Simulation summary

[HISS] BaPb2F5I in P4/nmm, (100) surface, 6.0 Å film: electron affinity = 2.97 eV
[DFT (PBEsol)] Ag2Al in P4/nmm, tetragonal, (101) slab, 11.1 Å film: surface energy = 1.10 J/m²